Simulation summary

compound; case; method; remark; segregation energy at the most stable site, relative to an interstitial site in bulk NiSi2 (negative = favourable) [eV]
interstitial C at the coincidence interface of Si-terminated NiSi2(111) with O-terminated α-quartz SiO2(0001); one impurity atom per 0.88 nm², near-coincidence match of 7:4 surface cells, in-plane rotation 19.1°, misfit accommodated by straining SiO2 2.4% and 2.4%; RPBE; "not checked against measurements; an idealized interface, with no sites tried inside the SiO2; the partner has distorted"; -2.00